We ran r2SCAN on r2SCAN+rVV10 geometries on a surface As atom (bonded to H and 3 Ga; 1.6 Å below the surface's top heavy atom; one of 6 alike) of (110)-oriented GaAs whose outermost Ga atoms each carry one OH and whose outermost As atoms each carry one H (remark: the surface is metastable, as it has a lower form) and found that its As Bader charge (ground state) is -0.29 e and its q_Bader(As) with the core hole (hole charge included) is -0.38 e.